Simulation summary

With r2SCAN+rVV10, we obtain for the band of the bend of CH bonded to two C (mixed with the skeletal bend at C bonded to two C and Si; the 6th highest in wavenumber of 7 such; one mode per cell) at the reacting site after the step O-H* + SiPh(OMe)3 → O-SiPh(OMe)2* + MeOH on hydroxylated (101) face of α-cristobalite SiO2 with 4.9 OH nm⁻² present as single silanols (supercell cross-section 1.6 nm²) (remark: the product may have lower forms) a band composition (share of the assigned motion) of 45 %.